DFT results

PBE+D3(BJ) predicts that a Bi dopant on a S site (Bi<sub>S</sub>) in Li<sub>2</sub>S (lithium sulfide) (Immm) (1-in-8 doping, with +3.6% equibiaxial strain parallel to (110)) (remark: doubtful: it includes the strain energy of another functional's geometry) has a substitution energy of 4.44 eV.